stannite Cu2HgGeS4 [I-42m] by r2SCANh -> calculated energy band gap 0.97 eV [experiment: Cu2HgGeS4 (high-temperature orthorhombic, Pmn21): band gap = 1.6 eV]
YCu2ScS4 [P2_1/m], (011) surface by r²SCAN (remark: perhaps lowered by a distortion) -> E_surf 0.56 J m⁻²